First-principles data

compound	space group	theory	energy of mixing from Hg2Zn3Se3Te2 and Hg2Zn3S3Te2 in the Cm structure [meV/atom]
Hg2Zn3SeS2Te2	Cm	hybrid DFT (HSE06)	1.601